Computed values

r²SCAN run on BaSrSn4 (space group F-43m) finished: CIELAB lightness L* = 85, redness (a*) = 1, CIELAB b* = 12, CIELAB chroma C* = 12
r²SCAN run on La2Pd4ZnSn3 (space group P-4m2, no. 115) finished: CIELAB lightness L* = 77, redness (a*) = -5, CIELAB b* = 17, CIELAB chroma C* = 18
r²SCAN run on Y6RuAg5 (space group Cmmm, no. 65) finished: CIELAB lightness L* = 73, redness (a*) = 2, CIELAB b* = 3, CIELAB chroma C* = 4
r²SCAN run on Er2Ti3Si4 (space group P41212, no. 92) finished: CIELAB lightness L* = 74, redness (a*) = -1, CIELAB b* = 3, CIELAB chroma C* = 3
r²SCAN run on Au2Ga3 (space group P-3m1) finished: CIELAB lightness L* = 91, redness (a*) = 2, CIELAB b* = 1, CIELAB chroma C* = 2
r²SCAN run on YbIrIn5 (space group P4/mmm) finished: CIELAB lightness L* = 81, redness (a*) = 4, CIELAB b* = 0.00, CIELAB chroma C* = 4
r²SCAN run on GaHf3N2 (space group P63/mmc) finished: CIELAB lightness L* = 83, redness (a*) = -5, CIELAB b* = 4, CIELAB chroma C* = 6
r²SCAN run on CuGaAl2 (space group P4/mmm, no. 123) finished: CIELAB lightness L* = 93, redness (a*) = 1, CIELAB b* = -1, CIELAB chroma C* = 1
r²SCAN run on SrPd2SnAs (space group P4/nmm) finished: CIELAB lightness L* = 79, redness (a*) = 1, CIELAB b* = 18, CIELAB chroma C* = 18
r²SCAN run on YRhIrIn (space group F-43m) finished: CIELAB lightness L* = 74, redness (a*) = 4, CIELAB b* = 2, CIELAB chroma C* = 4
r²SCAN run on Y3Ni4B4N3 (space group I4/mmm) finished: CIELAB lightness L* = 69, redness (a*) = -2, CIELAB b* = 3, CIELAB chroma C* = 3
r²SCAN run on La5RuIn (space group P4/mmm, no. 123) finished: CIELAB lightness L* = 80, redness (a*) = 1, CIELAB b* = 1, CIELAB chroma C* = 2
r²SCAN run on ZrTi2Co2 (space group Cmc21) finished: CIELAB lightness L* = 78, redness (a*) = 0.00, CIELAB b* = -1, CIELAB chroma C* = 1
r²SCAN run on PdPb2 (space group I4/mcm, no. 140) finished: CIELAB lightness L* = 85, redness (a*) = 0.00, CIELAB b* = 4, CIELAB chroma C* = 4
r²SCAN run on ordered Hf0.5Zr0.5Ni2Ga (space group P-6m2, no. 187) finished: CIELAB lightness L* = 72, redness (a*) = -3, CIELAB b* = -3, CIELAB chroma C* = 5
r²SCAN run on Sc3BC3 (space group Cmcm) finished: CIELAB lightness L* = 64, redness (a*) = 3, CIELAB b* = 2, CIELAB chroma C* = 4